{"compound": "YBi2ScO6", "space_group": "P1", "method": "AM05", "remark": "doubtful: it includes the strain energy of another functional's geometry", "E_f [eV atom⁻¹]": -2.33}